At the DFT (r2SCAN) level, GeOs(110) [P2₁3] shows a surface energy σ of 1.78 J/m².
According to DFT (r2SCAN), N₄Y₃Zr₂(201) [C2/m] has a surface energy σ of 1.57 J/m².
At the DFT (r2SCAN) level, AlCa₂O₅V(100) [Ima2] (remark: may be polar) shows a surface energy σ of 1.54 J/m².
According to DFT (r2SCAN), the (110) surface of marcasite-type RuP2 [Pnnm] has a surface energy σ of 2.01 J/m².
According to DFT (r2SCAN), HgNb₂O₆(201) [C2/m] has a surface energy σ of 0.47 J/m².
At the DFT (r2SCAN) level, the (100) surface of Ti6MnRu5 [Immm] (no spin) shows a surface energy σ of 2.90 J/m².
At the r2SCAN+rVV10 level, As₂BaMgSr(001) [Cmc2₁] (remark: may be polar) shows a surface energy σ of 0.82 J/m².
According to DFT (r2SCAN), the (100) surface of TaFePd6 [P4/mmm] has a surface energy σ of 1.92 J/m².
According to DFT (r2SCAN), the (100) surface of CdZnMnTe3 [Imm2] has a surface energy σ of 0.33 J/m².
According to DFT (r2SCAN), Be₃Te₄Zn(102) [I4̄2m] has a surface energy σ of 0.40 J/m².
At the DFT (r2SCAN) level, CuPtY(102) [Pnma] shows a surface energy σ of 1.36 J/m².
According to r2SCAN+U, Mn₂NiO₆Tl₂(0001) [R3̄] has a surface energy σ of 0.03 J/m².